{"compound": "Mn2Fe3Co2", "space_group": "Cm", "method": "r2SCAN meta-GGA", "net magnetic moment [μB/atom]": 2.67}
{"compound": "MnRh5Au2", "space_group": "I4/mmm", "method": "MACE-MPA-0 (machine-learned potential)", "remark": "not the ground state; without LO-TO splitting", "highest zone-center phonon frequency [cm-1]": 202}
{"compound": "TaNbSe5", "space_group": "P4/nmm", "method": "DFT-LDA", "remark": "doubtful: it includes the strain energy of another functional's geometry", "formation energy [eV/atom]": -0.30}
{"compound": "Ti4GaAlN2", "space_group": "P-6m2", "method": "optPBE-vdW", "formation energy [eV/atom]": -1.25}
{"compound": "ScPt2Ga7", "space_group": "I4/mmm", "system": "-1.2% biaxial strain in the (110) plane", "method": "DFT (PBEsol)", "density of states within about 0.2 eV of the Fermi level [states/eV per atom]": 0.276, "mean in-plane stress, positive in tension [GPa]": -1.734}
{"compound": "ScCr2AlO6", "space_group": "R3", "system": "uniaxially strained by +0.8% along [0001]", "method": "rigid-ion Morse (force field)", "energy relative to the unstrained cell [meV/atom]": 0.558, "uniaxial stress, positive in tension [GPa]": 2.252}
{"compound": "Pt2In", "space_group": "P63/mmc", "system": "pressure: 15 GPa", "method": "rev-vdW-DF2", "density of states within about 0.2 eV of the Fermi level [states/eV per atom]": 0.279}
{"compound": "Ta6O", "space_group": "C2/m", "system": "pressure: 9 GPa", "method": "BEEF-vdW", "density of states within about 0.4 eV of the Fermi level [states/eV per atom]": 0.636}
{"compound": "KLaTe4", "space_group": "P4/nbm", "method": "PET-OMat-S (machine-learned potential)", "bulk modulus [GPa]": 23}
{"compound": "Ti3AlC2", "space_group": "P63/mmc", "method": "PET-MAD-S 1.6 (machine-learned potential)", "volume [Å³/atom]": 12.8}
{"compound": "InAlPSb", "space_group": "P3m1", "method": "r2SCAN meta-GGA", "volume [Å³/atom]": 27.2}
{"compound": "Co2Cu2NiAl5", "space_group": "P-1", "method": "HSE06 hybrid DFT", "remark": "doubtful: it includes the strain energy of another functional's geometry", "formation energy [eV/atom]": -0.36}
{"compound": "In5Ga3S8", "space_group": "P3m1", "method": "r2SCAN+D3(BJ)", "hole mass (harmonic mean over directions) [m_e]": 0.833}
{"compound": "Kr", "space_group": "P63/mmc", "system": "uniaxially strained by +1% along [1-100]", "method": "HSE06+D3", "remark": "without LO-TO splitting", "highest zone-center phonon frequency [cm-1]": 39}
{"compound": "Ge2SiN4", "space_group": "I-42d", "system": "-2% uniaxial strain along [001]", "method": "evGW0@PBEsol", "calculated band gap [eV]": 4.52}
{"compound": "PtF4", "space_group": "I41md", "system": "uniaxially strained by +1.5% along [110]", "method": "BEEF-vdW", "remark": "doubtful: the cells may differ in a second way, such as a distortion that only some of them made, so their differences needn't come from the stated change", "mean electron effective mass [m_e]": 4.37}
{"compound": "ZrV2WN2", "space_group": "I-4m2", "method": "HSE12s", "density of states within about 0.4 eV of the Fermi level [states/eV per atom]": 0.371}
{"compound": "Ge2H6O2S", "space_group": "Cmcm", "method": "r2SCAN+D3(BJ)", "remark": "doubtful: two programs disagree under rVV10", "volume [Å³/atom]": 13.9}
{"compound": "MgSc2ZrO6", "space_group": "R3", "method": "MACE-MPA-0 (machine-learned potential)", "volume [Å³/atom]": 12.1}
{"compound": "Ta3Sn", "space_group": "Pm-3n", "system": "+2% equibiaxial strain in (110)", "method": "r2SCAN meta-GGA", "density [g/cm³]": 14.55, "mean distance to the nearest neighbour [Å]": 2.725, "shortest distance from Sn to its first shell of neighbours [Å]": 2.957, "longest distance from Sn to its first shell of neighbours [Å]": 3.003, "strain normal to the (110) plane [%]": -2.424}
{"compound": "ScPt2Zn", "space_group": "P4/mmm", "method": "MACE-MPA-0 (machine-learned potential)", "formation energy [eV/atom]": -0.97}
{"compound": "MgPb3TeS2Se", "space_group": "P1", "system": "pressure: 0.5 GPa", "method": "HSE06 hybrid DFT", "calculated smallest direct gap [eV]": 1.648, "hole mass (harmonic mean over directions) [m_e]": 0.272}
{"compound": "Ag2NiPbO4", "space_group": "P2/m", "method": "HISS", "remark": "not the ground state", "largest spin moment on one atom [μB]": 1.770}
{"compound": "MnGeSe4", "space_group": "C2/m", "method": "DFT (PBEsol)", "remark": "doubtful: it includes the strain energy of another functional's geometry", "formation energy [eV/atom]": -0.32}